DFT results

Compound; Space group; Functional; Formation energy from the elements [eV per atom]
Hf4NiSi; P4/mcc; r2SCAN meta-GGA; -0.52
BiGeTe4; P-3m1, trigonal; r2SCAN meta-GGA; -0.09